First-principles data

Nb5Pd [Cmmm]
functional: r2SCAN
bulk modulus: 185 GPa

PdEr2Si3 [P6/mmm, No. 191]
functional: r2SCAN
bulk modulus: 114 GPa